Computed values

Formula & Space group & Case & Theory & Remark & Result \\
\hline
wurtzite BeO & - & O-site F paired with O-site F (F$_\text{O}$–F$_\text{O}$), ground-state configuration in each charge state & r²SCAN & not checked against measurements & relaxation volume (charge -2, Fermi level at the valence band top) 17.9 Å³; relaxation volume (charge -2, Fermi level at the conduction band bottom) 2.1 Å³; slope of the formation energy with tensile biaxial strain in the (001) plane (charge -2, Fermi level at the valence band top) -433 meV/%; slope of the formation energy with tensile strain under uniaxial stress along [100] (charge -2, Fermi level at the valence band top, minimum over orientations) -235 meV/%; slope of the formation energy with tensile strain under uniaxial stress along [100] (charge -2, Fermi level at the valence band top, maximum over orientations) -40 meV/% \\
alpha-Al$_{2}$O$_{3}$ & R-3c, No. 167 & interstitial C atom (C$_\text{i}$), ground-state configuration in each charge state & DD-r2SCAN & a doubtful state; not checked against measurements & relaxation volume (charge -1, Fermi level at the valence band top) 12.1 Å³; relaxation volume (charge -1, Fermi level at the conduction band bottom) 4.0 Å³ \\
β-SiC & - & Si-site Al paired with Si-site Al (Al$_\text{Si}$–Al$_\text{Si}$), ground-state configuration in each charge state & HSEsol & not checked against measurements & relaxation volume (charge -1, Fermi level at the valence band top) 7.3 Å³; relaxation volume (charge -1, Fermi level at the conduction band bottom) 7.7 Å³; slope of the formation energy with tensile biaxial strain in the (001) plane (charge -1, Fermi level at the valence band top, minimum over orientations) -170 meV/%; slope of the formation energy with tensile biaxial strain in the (001) plane (charge -1, Fermi level at the valence band top, maximum over orientations) -86 meV/%; slope of the formation energy with tensile strain under uniaxial stress along [110] (charge -1, Fermi level at the valence band top, minimum over orientations) -95 meV/%; slope of the formation energy with tensile strain under uniaxial stress along [110] (charge -1, Fermi level at the valence band top, maximum over orientations) 3 meV/% \\
Si & - & substitutional Au dopant paired with an interstitial vanadium atom, ground-state configuration in each charge state & DD-r2SCAN & the spin is unsure & relaxation volume (charge +1, Fermi level at the valence band top) 10.1 Å³; relaxation volume (charge +1, Fermi level at the conduction band bottom) 7.4 Å³; slope of the formation energy with tensile biaxial strain in the (001) plane (charge +1, Fermi level at the valence band top, minimum over orientations) -127 meV/%; slope of the formation energy with tensile biaxial strain in the (001) plane (charge +1, Fermi level at the valence band top, maximum over orientations) 17 meV/%; slope of the formation energy with tensile strain under uniaxial stress along [110] (charge +1, Fermi level at the valence band top, minimum over orientations) -59 meV/%; slope of the formation energy with tensile strain under uniaxial stress along [110] (charge +1, Fermi level at the valence band top, maximum over orientations) 8 meV/% \\
baddeleyite-type HfO$_{2}$ & - & Hf-site Ta paired with Hf-site Y (Ta$_\text{Hf}$–Y$_\text{Hf}$), ground-state configuration in each charge state & HSE & not checked against measurements & relaxation volume (charge +1, Fermi level at the valence band top) 3.5 Å³; relaxation volume (charge +1, Fermi level at the conduction band bottom) 3.5 Å³ \\
TiSi2 & Cmcm & interstitial H next to a vacancy of Ti & r²SCAN & another form may be the real one & relaxation volume (216-site supercell) -3.4 Å³; distance from the defect atom to the nearest Si atom 1.82 Å; distance from the H defect atom to the center of the vacant site 1.93 Å; Bader charge of the H defect atom -0.52 e \\
wurtzite GaN & P63mc & Fe on Ga's site next to S on N's site, in its lowest form at each charge & r²SCAN & not checked against measurements & relaxation volume (charge 0) 13.4 Å³; slope of the formation energy with tensile biaxial strain in the (001) plane (charge 0) -269 meV/%; slope of the formation energy with tensile strain under uniaxial stress along [100] (charge 0, minimum over orientations) -98 meV/%; slope of the formation energy with tensile strain under uniaxial stress along [100] (charge 0, maximum over orientations) -87 meV/% \\
Ge & - & substitutional In dopant paired with an interstitial F atom (In$_\text{Ge}$–F$_\text{i}$), ground-state configuration in each charge state & DD-r2SCAN & - & relaxation volume (charge 0) 25.7 Å³; slope of the formation energy with tensile biaxial strain in the (001) plane (charge 0, minimum over orientations) -156 meV/%; slope of the formation energy with tensile biaxial strain in the (001) plane (charge 0, maximum over orientations) -150 meV/%; slope of the formation energy with tensile strain under uniaxial stress along [110] (charge 0, minimum over orientations) -101 meV/%; slope of the formation energy with tensile strain under uniaxial stress along [110] (charge 0, maximum over orientations) -52 meV/% \\
Si2N2O & Cmc21 & N on O's site next to interstitial H, in its lowest form at each charge & HSEsol & the pair may not be bound; not checked against measurements & relaxation volume (charge -2, Fermi level at the valence band top) 10.9 Å³; relaxation volume (charge -2, Fermi level at the conduction band bottom) -8.0 Å³; slope of the formation energy with tensile biaxial strain in the (001) plane (charge -2, Fermi level at the valence band top) -225 meV/%; slope of the formation energy with tensile strain under uniaxial stress along [100] (charge -2, Fermi level at the valence band top) -180 meV/% \\
CoSi$_{2}$ & Fm-3m, No. 225 & In on Si's site near Si on Co's site & r²SCAN & - & relaxation volume (192-site supercell) 18.2 Å³; distance from the defect atom to the nearest Co atom 2.44 Å; Bader charge of the In defect atom 0.53 e \\
zinc-blende BAs & - & B-site Cr (Cr$_\text{B}$), ground-state configuration in each charge state & DD-r2SCAN & not checked against measurements & relaxation volume (charge -1, Fermi level at the valence band top) 17.0 Å³; relaxation volume (charge -1, Fermi level at the conduction band bottom) 18.0 Å³; slope of the formation energy with tensile biaxial strain in the (001) plane (charge -1, Fermi level at the valence band top) -236 meV/%; slope of the formation energy with tensile strain under uniaxial stress along [110] (charge -1, Fermi level at the valence band top, minimum over orientations) -155 meV/%; slope of the formation energy with tensile strain under uniaxial stress along [110] (charge -1, Fermi level at the valence band top, maximum over orientations) -77 meV/% \\
wurtzite AlN & P63mc & Sc on Al's site next to Ti on Al's site, in its lowest form at each charge & DD-r2SCAN & not checked against measurements & relaxation volume (charge -1, Fermi level at the valence band top) 13.8 Å³; relaxation volume (charge -1, Fermi level at the conduction band bottom) 6.8 Å³; slope of the formation energy with tensile biaxial strain in the (001) plane (charge -1, Fermi level at the valence band top) -543 meV/%; slope of the formation energy with tensile strain under uniaxial stress along [100] (charge -1, Fermi level at the valence band top, minimum over orientations) -195 meV/%; slope of the formation energy with tensile strain under uniaxial stress along [100] (charge -1, Fermi level at the valence band top, maximum over orientations) -190 meV/% \\
Ti$_{2}$CN & I4$_{1}$/amd, No. 141 & interstitial B atom (B$_\text{i}$), lowest-energy site, B coordinated by 1 N, 2 C and 1 Ti & r²SCAN & rough, from a coarse k-mesh & relaxation volume 8.5 Å³ \\
MgO & - & Mg-site Na paired with Mg-site Na (Na$_\text{Mg}$–Na$_\text{Mg}$), ground-state configuration in each charge state & HSE & the pair may not be bound; not checked against measurements & relaxation volume (charge -2, Fermi level at the valence band top) 12.8 Å³; relaxation volume (charge -2, Fermi level at the conduction band bottom) -7.8 Å³; slope of the formation energy with tensile biaxial strain in the (001) plane (charge -2, Fermi level at the valence band top, minimum over orientations) -187 meV/%; slope of the formation energy with tensile biaxial strain in the (001) plane (charge -2, Fermi level at the valence band top, maximum over orientations) -180 meV/%; slope of the formation energy with tensile strain under uniaxial stress along [110] (charge -2, Fermi level at the valence band top, minimum over orientations) -99 meV/%; slope of the formation energy with tensile strain under uniaxial stress along [110] (charge -2, Fermi level at the valence band top, maximum over orientations) -79 meV/% \\
HfSiO$_{4}$ & I4$_{1}$/amd, No. 141 & Si-site P paired with Hf-site Ti (P$_\text{Si}$–Ti$_\text{Hf}$), ground-state configuration in each charge state & DD-r2SCAN & not checked against measurements & relaxation volume (charge -1, Fermi level at the valence band top) 3.1 Å³; relaxation volume (charge -1, Fermi level at the conduction band bottom) -0.8 Å³ \\
hexagonal La$_{2}$O$_{3}$ & P-3m1, No. 164 & La-site Hf paired with La-site Y (Hf$_\text{La}$–Y$_\text{La}$), ground-state configuration in each charge state & HSE & not checked against measurements & relaxation volume (charge +1, Fermi level at the valence band top) -8.7 Å³; relaxation volume (charge +1, Fermi level at the conduction band bottom) -7.9 Å³; slope of the formation energy with tensile biaxial strain in the (001) plane (charge +1, Fermi level at the valence band top) 203 meV/%; slope of the formation energy with tensile strain under uniaxial stress along [100] (charge +1, Fermi level at the valence band top, minimum over orientations) 28 meV/%; slope of the formation energy with tensile strain under uniaxial stress along [100] (charge +1, Fermi level at the valence band top, maximum over orientations) 41 meV/% \\
InP & - & interstitial S atom (S$_\text{i}$), most stable configuration on the diffusion path & r²SCAN & this method missed its lab check & relaxation volume (charge 0) 22.3 Å³ \\
zinc-blende BN & - & Zn on B's site next to a vacancy of B, in the lowest form on its migration path & HSE & the pair may not be bound; not checked against measurements & relaxation volume (charge -4, Fermi level at the valence band top) 14.5 Å³; relaxation volume (charge -4, Fermi level at the conduction band bottom) 12.4 Å³ \\
CdTe & - & Te monovacancy (V$_\text{Te}$), ground-state configuration in each charge state & r²SCAN & not checked against measurements & relaxation volume (charge 0) -24.7 Å³; slope of the formation energy with tensile biaxial strain in the (001) plane (charge 0, minimum over orientations) 26 meV/%; slope of the formation energy with tensile biaxial strain in the (001) plane (charge 0, maximum over orientations) 71 meV/%; slope of the formation energy with tensile strain under uniaxial stress along [110] (charge 0, minimum over orientations) 7 meV/%; slope of the formation energy with tensile strain under uniaxial stress along [110] (charge 0, maximum over orientations) 65 meV/% \\
GaAs & - & As-site Se (Se$_\text{As}$), ground-state configuration in each charge state & HSE & - & relaxation volume (charge +1, Fermi level at the valence band top) 4.1 Å³; relaxation volume (charge +1, Fermi level at the conduction band bottom) 22.9 Å³; slope of the formation energy with tensile biaxial strain in the (001) plane (charge +1, Fermi level at the valence band top) -21 meV/%; slope of the formation energy with tensile strain under uniaxial stress along [110] (charge +1, Fermi level at the valence band top) -10 meV/% \\
rutile GeO$_{2}$ & P4$_{2}$/mnm, No. 136 & Ge-site Al paired with Ge-site Ga (Al$_\text{Ge}$–Ga$_\text{Ge}$), ground-state configuration in each charge state & r²SCAN & the pair may not be bound; not checked against measurements & relaxation volume (charge -2, Fermi level at the valence band top) 3.7 Å³; relaxation volume (charge -2, Fermi level at the conduction band bottom) -12.8 Å³; slope of the formation energy with tensile biaxial strain in the (001) plane (charge -2, Fermi level at the valence band top) -76 meV/%; slope of the formation energy with tensile strain under uniaxial stress along [100] (charge -2, Fermi level at the valence band top) -20 meV/% \\
W$_{2}$C & P-31m, No. 162 & N bound to the C vacancy, lowest in energy of the symmetry-distinct C sites, N–W coordination number 6 & r²SCAN & rough, from a coarse k-mesh & relaxation volume -0.9 Å³ \\
tetragonal rutile SnO$_{2}$ & - & O-site N paired with Sn-site Sb (N$_\text{O}$–Sb$_\text{Sn}$), ground-state configuration in each charge state & r²SCAN & not checked against measurements & relaxation volume (charge +1, Fermi level at the valence band top) 0.0 Å³; relaxation volume (charge +1, Fermi level at the conduction band bottom) 8.5 Å³ \\
anatase TiO$_{2}$ & I4$_{1}$/amd, No. 141 & interstitial La atom (La$_\text{i}$), most stable configuration on the diffusion path & r²SCAN & a rival form or path lies close; energies and stresses disagree on it; not checked against measurements & relaxation volume (charge +3, Fermi level at the valence band top) 39.7 Å³; relaxation volume (charge +3, Fermi level at the conduction band bottom) 38.1 Å³ \\